Calculated properties

Task: estimate the DFT-HSE06 result for an O vacancy with added NH near the interface of nitrided SiO2 on the polar faces of 4H-SiC (interface 1, 4H-SiC(0001) (Si face) against nitrided a-SiO2, site 0.9 Å into the SiO2) (remark: one site in one model; the passivant doesn't stay bonded at the defect; includes a wider rearrangement of the stack; not checked against measurements).
Answer: passivation reaction energy (negative if exothermic) exchanging atoms with N2 molecules and H2 molecules (Fermi level at mid-gap of 4H-SiC) -2.99 eV and passivation reaction energy (negative if exothermic) from NH3, releasing H2 (Fermi level at mid-gap of 4H-SiC) -1.88 eV

Task: estimate the HISS result for an O vacancy decorated with NH near the interface of amorphous SiO2 on amorphous InGaZnO4 (1.3 Å into the a-InGaZnO4 from interface 1) (remark: one site in one model; a lower structure may be missing; the passivant doesn't stay bonded at the defect; the defect moves or rebonds away from this site; an unsure charge correction; not checked against measurements).
Answer: passivation reaction energy (negative if exothermic) exchanging atoms with N2 molecules and H2 molecules, Fermi level at mid-gap of amorphous InGaZnO4 0.81 eV and passivation energy by reaction with NH3 and release of H2, negative if exothermic, Fermi level at midgap of amorphous InGaZnO4 2.04 eV